First-principles data

Task: estimate the r²SCAN result for an O atom (bonded to 4 In; 3.49 Å from the defect) (the higher in shift of 2 such) at interstitial H (charge +1; as a hydroxyl; nearest metals In at 2.4 Å, In at 2.4 Å, In at 2.8 Å, In at 2.9 Å and In at 3.3 Å) in amorphous In2O3 (remark: not checked against measurements; a learned potential made the glass; without the cell's charged background, about 0.2 eV higher per unit of positive charge; with the core hole its sign may differ).
Answer: O 1s binding energy shift in the initial-state approximation, relative to the O mean in the pristine film -0.07 eV and defect-induced initial-state shift in the O 1s binding energy of the same atom 0.00 eV

Q: What does GGA-PBEsol give for the crystal surface cut parallel to the (3 -1 1) plane of Cu (#225) (vicinal to (100), no surface reconstruction) (remark: not checked against measurements)?
A: The surface formation energy is 1.9 J m-2.

Q: What does LAK on r2SCAN geometries give for a Ga atom (neighbours O at 1.83, 1.88 and 1.89 Å; H at 1.71 Å; nearest metal Zn at 2.63 Å; 1.71 Å from the defect) at an O vacancy holding two H (charge +2; as one H on metal and a hydroxyl; the missing O was bonded to 1 In, 1 Ga and 1 Zn; nearest metals Ga at 1.8 Å, Zn at 2.1 Å, In at 2.1 Å, Ga at 3.0 Å and Zn at 3.6 Å) in amorphous In-Ga-Zn-O (In:Ga:Zn = 2:1:1) (remark: such values missed their lab check; a learned potential made the glass; includes a lasting rearrangement of the glass)?
A: The ⁷¹Ga quadrupole coupling C_Q (eQV_zz/h) is 19.0 MHz and the asymmetry parameter η of the electric field gradient tensor is 0.67.

Task: estimate the B2GP-PLYP-D3(BJ)//ωB97X-D3(BJ) result for the gas-phase dissociative ionization e⁻ + AlCl2(dmp) → AlCl(dmp)⁺ + Cl + 2 e⁻ (dmp: 3-dimethylaminopropyl) (remark: not checked against measurements).
Answer: thermodynamic threshold (T = 0 K) 10.60 eV

Q: What does RPBE give for interstitial boron at the Σ = 5 (310)[001] symmetrical tilt grain boundary in fluorite-type CoSi2 (0.89 nm² per solute atom) (remark: not checked against measurements)?
A: The ΔE_seg for the preferred segregation site, vs an interstitial site in bulk CoSi2 (<0 = bound) is -2.37 eV.

Task: estimate the transition-state theory on rev-vdW-DF2//r2SCAN+rVV10 result for the reaction [C4H10O2Si]H* + RuO4 → [C4H10O2Si]ORuO2(OH)* at a full inhibitor layer of butyltrihydroxysilane (bound by Si(nBu)(OH)3 + H* → SiC4H11O2* + H2O; 2.8 per nm²) on amorphous SiO2 with 4.1 OH per nm² (1.45 nm² cell, gas at 10 Pa) (remark: not checked against measurements; one patch of a glass that a learned potential made; the product can fall back, so it assumes a further step that takes 1 s; the slab has a lower form; with estimated vibrations).
Answer: log10(r_net / s⁻¹) per site at 150 °C, competing reactions neglected -8.0, log10(r_net / s⁻¹) per site at 250 °C, competing reactions neglected -7.5 and log10(r_net / s⁻¹) per site at 350 °C, competing reactions neglected -8.2

Task: estimate the HSE06 on r2SCAN geometries result for an O atom (bonded to 3 Ga; to 2 Ga without the defect; 2.62 Å from the defect) at an O vacancy holding one H (charge +1; as H on metal; the missing O was bonded to 3 Ga; nearest metals Ga at 1.8 Å, Ga at 2.0 Å, Ga at 2.0 Å, Zn at 3.2 Å and Ga at 3.4 Å) in a-Ga-Zn-O (cation ratio Ga:Zn = 5:1) (remark: such values missed their lab check; a learned potential made the glass; includes a lasting rearrangement of the glass).
Answer: ¹⁷O C_Q 5.44 MHz

Q: What does GGA-PBEsol give for the non-close-packed step running along [11-2] on the (111) surface of NiSi2 (fluorite structure, unreconstructed, terrace ending in a whole Si-Ni-Si layer, one layer high, from the vicinal (021) surface with terraces 3.8 Å wide, second lowest-energy edge termination in PBEsol at midway chemical potentials, whose least coordinated atom is Ni with 4 neighbours, with 1 fewer Si atom per period than the crystal and its terraces would have, for the Ni atom with 6 neighbours within 2.80 Å)?
A: The z − z_bulk (z along the outward normal of the vicinal surface) is -0.10 angstrom, the mean signed deviation of bond lengths from their bulk values is -1.1 % and the mean energy of the filled d states (EF set to zero) is -2.85 eV.

Q: What does LDA give for polar o-Hf0.5Zr0.5O2 co-doped on the cation sublattice with Lu (12.5%) and Ta (12.5%) (σ = 0, Hf12Zr12Lu4Ta4O64 SQS (one configuration), monodomain, direction 1 = longest axis, direction 3 = +P defined from the fluorite structure) (remark: not checked against measurements)?
A: The stiffness coefficient C44 is 89 GPa, the stiffness coefficient C55 is 94 GPa and the stiffness coefficient C66 is 134 GPa.

Task: estimate the LC-ωPBE-D3(BJ)/SMD//B3LYP-D4 result for Si-N bond breaking by H3PO4 (aqueous, SiO_xN_y cluster model Si(OSiH3)(NH2)2-NHSiH3) (plus 3 explicit H2O, etchant conc. 1 M, proceeding associatively) (remark: this method missed its lab check; the change with temperature is unreliable; probably overstates the barrier, as another protonated group would leave first; ωB97M-V's Si-N barriers are far below those from measured etch rates).
Answer: log10 k (Eyring, per bond, k in s⁻¹, 80 °C, 1 M etchant) 7.1 and log10 k (Eyring, per bond, k in s⁻¹, 160 °C, 1 M etchant) 8.1

Q: What does r2SCAN+rVV10 give for Zn adatom on a free-standing 1H-MoS2 monolayer with two neighbouring V_S2 column vacancies, top and bottom S missing in each (saddle-point geometry for through-sheet diffusion)?
A: The distortion energy of the sheet is 2.79 eV.

Task: estimate the HSE06 on r2SCAN geometries result for an O atom (bonded to 1 In and 3 Zn; 3.07 Å from the defect) at an O vacancy holding one H (charge -1; as H on metal; the missing O was bonded to 2 In, 1 Ga and 1 Zn; nearest metals In at 2.1 Å, Zn at 2.1 Å, Ga at 2.1 Å, In at 2.2 Å and Zn at 3.3 Å) in amorphous In-Ga-Zn-O (In:Ga:Zn = 2:1:3) (remark: such values missed their lab check; a learned potential made the glass; metals trap two of the electrons, and in HSE06 such forms are almost never as stable as charge +1; includes a lasting rearrangement of the glass).
Answer: ¹⁷O C_Q 1.80 MHz